HSE06 on r²SCAN geometries run on InGaZnO4 (amorphous, low density, 4.75 g/cm³), O atom (bonded to 3 In at 2.07 to 2.14 Å), quenched sample no. 2, free of defects (remark: such values missed their lab check; a learned potential made the glass; the sign means little, as η is near 1) finished: electric quadrupole coupling constant C_Q of the O-17 nucleus = 4.01 MHz